Calculated properties

When ZnMn2SiS5 in P21 is calculated with r²SCAN+rVV10, the net magnetization is 0.00 μB/atom.
When LiSc2TaO6 in Pmn21 is calculated with an optimally tuned hybrid with spin-orbit coupling, the theoretical energy gap is 6.37 eV.
We ran r2SCAN meta-GGA on MnInO(AsO4) in C2/c and found that its maximum local magnetic moment is 4.21 Bohr magnetons, its magnetization is 0.00 T and its energy advantage of parallel spin alignment over the best alternative arrangement is -19 meV per magnetic atom.
When VWN3 in C2/c is calculated with r2SCAN meta-GGA (remark: the magnetic order is undecided), the maximum local magnetic moment is 0.32 Bohr magnetons, the magnetization is 0.09 T, the abs(P(E_F)) is 10 % and the energy advantage of parallel spin alignment over the best alternative arrangement is 0.0 meV per magnetic atom.
We ran r²SCAN+rVV10 on AgTlGe2As4 in I-4 and found that its net magnetization is 0.00 μB/atom.
When Mg4B6O13 in I-43m is calculated with r2SCAN meta-GGA, the E_form is -2.77 eV per atom.
We ran r²SCAN+rVV10 on PtIn2Se5 in R-3m and found that its volume per atom is 23.4 Å^3/atom.
We ran r2SCAN meta-GGA on NiBeSi in Pnma and found that its crystallographic density D_x is 5.19 g/cc, its ΔE vs. competing phases is 96 meV per atom, its E_coh is 4.68 eV per atom and its total DOS at the Fermi energy is 0.14 per eV per atom.